Task: estimate the HSE06 result for the (100) surface of GaAl2N3 [I-4m2] (6.3 Å film).
Answer: electron affinity (EA) 3.0 eV

Q: What does r²SCAN give for a (11-20) slab of trigonal strontium zinc phosphide (SrZn2P2) [P-3m1, #164] (film thickness 4.0 Å)?
A: The electron affinity (EA) is 2.3 eV.